An O atom (bonded to 2 Ga and 1 Zn at 1.84 to 2.02 Å) in a-InGaZnO4 (low density, 5.24 g/cc) (quenched sample no. 7, free of defects) was studied in LAK on r²SCAN geometries (remark: such values missed their lab check; a learned potential made the glass), where its NQCC C_Q for ¹⁷O equals 4.95 MHz.